Calculated properties

DFT-HSE06 run on C10H18N8S2 in C2/c finished: calculated minimum vertical gap between the valence and conduction bands = 4.95 eV, calculated SOC-corrected band gap = 4.95 eV
DFT-HSE06 run on KBaSbO4 in I4mm finished: calculated minimum vertical gap between the valence and conduction bands = 4.35 eV, calculated SOC-corrected band gap = 3.83 eV, calculated direct gap E_g,dir with spin-orbit coupling included = 4.33 eV
DFT-HSE06 run on CaZnP2O7 in P21/c finished: calculated minimum vertical gap between the valence and conduction bands = 6.67 eV, calculated SOC-corrected band gap = 6.67 eV
DFT-HSE06 run on K2S2O6 in P321 finished: calculated minimum vertical gap between the valence and conduction bands = 7.01 eV, calculated SOC-corrected band gap = 7.01 eV
DFT-HSE06 run on Fe3Cm(BO3)4 in R32 finished: calculated minimum vertical gap between the valence and conduction bands = 3.74 eV, calculated SOC-corrected band gap = 3.55 eV
DFT-HSE06 run on KHg2SeBr8 in P-1 finished: calculated minimum vertical gap between the valence and conduction bands = 1.41 eV, calculated SOC-corrected band gap = 1.23 eV
DFT-r2SCAN run on KLi2AsO4 in I-42m finished: calculated minimum vertical gap between the valence and conduction bands = 5.25 eV
DFT-HSE06 run on CdZnNi2F8 in Cmmm finished: calculated minimum vertical gap between the valence and conduction bands = 5.42 eV
DFT-HSE06 run on RbCuWS4 in P21/m finished: calculated minimum vertical gap between the valence and conduction bands = 2.47 eV, calculated SOC-corrected band gap = 2.22 eV, calculated direct gap E_g,dir with spin-orbit coupling included = 2.46 eV
DFT-HSE06 run on K3Pb2NbS6 in C2/m finished: calculated minimum vertical gap between the valence and conduction bands = 1.36 eV, calculated SOC-corrected band gap = 1.26 eV, calculated direct gap E_g,dir with spin-orbit coupling included = 1.26 eV
DFT-HSE06 run on UO(P2O7) in C2/m finished: calculated minimum vertical gap between the valence and conduction bands = 3.04 eV, calculated SOC-corrected band gap = 2.87 eV, calculated direct gap E_g,dir with spin-orbit coupling included = 2.89 eV
DFT-HSE06 run on CsKAu4P2 in I-4m2 finished: calculated minimum vertical gap between the valence and conduction bands = 1.24 eV, calculated SOC-corrected band gap = 1.08 eV, calculated direct gap E_g,dir with spin-orbit coupling included = 1.08 eV
DFT-HSE06 run on Cs2CeAcS4 in P2/m finished: calculated minimum vertical gap between the valence and conduction bands = 3.06 eV
DFT-HSE06 run on Rb2Na2CdP2 in R-3m finished: calculated minimum vertical gap between the valence and conduction bands = 1.42 eV, calculated SOC-corrected band gap = 1.40 eV
DFT-HSE06 run on RbCa2PuCl8 in P2/m finished: calculated minimum vertical gap between the valence and conduction bands = 3.64 eV
DFT-HSE06 run on LiTlNpSe3 in Cmcm finished: calculated minimum vertical gap between the valence and conduction bands = 1.90 eV
DFT-HSE06 run on Rb2ReO2F4 in Cmc21 finished: calculated minimum vertical gap between the valence and conduction bands = 2.37 eV
DFT-HSE06 run on NiAu2F8 in P21/c finished: calculated minimum vertical gap between the valence and conduction bands = 3.97 eV, calculated SOC-corrected band gap = 3.79 eV
r2SCAN+U run on MgMnP2O7 in P-1 finished: calculated minimum vertical gap between the valence and conduction bands = 4.61 eV
DFT-HSE06 run on AmI2·2H2O in C2/c finished: calculated minimum vertical gap between the valence and conduction bands = 2.49 eV, calculated SOC-corrected band gap = 1.87 eV
DFT-HSE06 run on Pb6(Te2O6)(TeO3)2Br4 in C2/m finished: calculated minimum vertical gap between the valence and conduction bands = 3.61 eV, calculated SOC-corrected band gap = 3.41 eV, calculated direct gap E_g,dir with spin-orbit coupling included = 3.42 eV
DFT-HSE06 run on ScAl3C3 in P63/mmc finished: calculated minimum vertical gap between the valence and conduction bands = 2.31 eV, calculated SOC-corrected band gap = 0.74 eV
DFT-HSE06 run on ZnFeGe2O6 in P21/c finished: calculated minimum vertical gap between the valence and conduction bands = 1.64 eV
DFT-HSE06 run on Rb3Y2InS6 in C2/m finished: calculated minimum vertical gap between the valence and conduction bands = 3.16 eV, calculated SOC-corrected band gap = 2.98 eV
DFT-HSE06 run on Bi2InS4F in C2/m finished: calculated minimum vertical gap between the valence and conduction bands = 2.65 eV, calculated SOC-corrected band gap = 2.23 eV, calculated direct gap E_g,dir with spin-orbit coupling included = 2.36 eV
DFT-HSE06 run on Cs3Ti2Cl9 in P63/mmc finished: calculated minimum vertical gap between the valence and conduction bands = 2.73 eV
r2SCAN+rVV10 run on Li2CaAt4 in C2/m finished: calculated minimum vertical gap between the valence and conduction bands = 3.39 eV, calculated SOC-corrected band gap = 2.53 eV, calculated direct gap E_g,dir with spin-orbit coupling included = 2.53 eV
r2SCAN+rVV10 run on TlCaTeI in R3m finished: calculated minimum vertical gap between the valence and conduction bands = 2.80 eV, calculated SOC-corrected band gap = 1.83 eV
DFT-HSE06 run on Li2ZnS2 in P3m1 finished: calculated minimum vertical gap between the valence and conduction bands = 3.34 eV, calculated SOC-corrected band gap = 3.33 eV
DFT-HSE06 run on C9H7IN2O in P-1 finished: calculated minimum vertical gap between the valence and conduction bands = 3.81 eV, calculated SOC-corrected band gap = 3.72 eV, calculated direct gap E_g,dir with spin-orbit coupling included = 3.78 eV
DFT-HSE06 run on K2Zr(NH2)6 in R-3c finished: calculated minimum vertical gap between the valence and conduction bands = 4.63 eV, calculated SOC-corrected band gap = 4.63 eV
DFT-HSE06 run on Gd3ReO7 in Cmcm finished: calculated minimum vertical gap between the valence and conduction bands = 1.65 eV